{"compound": "SrCd2Ga2", "space_group": "I4/mmm", "method": "PBEsol+D3", "electronic density of states near the Fermi level (within about 0.2 eV) [states/eV per atom]": 0.363}